At the HISS level, Al4Ir5Hf (No. 123) shows an average DOS within approximately ±0.2 eV of the Fermi level of 0.125 states/eV per atom.
According to PBEsol, Al4GaN2P3 (No. 119) (remark: without LO-TO splitting) has a highest phonon wavenumber at q = 0 (without LO–TO splitting) of 579 cm⁻¹.
According to HSE06, Mn2SrH6 (No. 191) has a longitudinal sound speed in the polycrystalline material of 4.809 km/s, an isotropic aggregate VS of 2.634 km/s and a Debye temperature ΘD from the average sound velocity of 398.5 K.
At the HSE06 level, Au2SnSb (R-3m) shows a ΔHf of -0.01 eV/atom.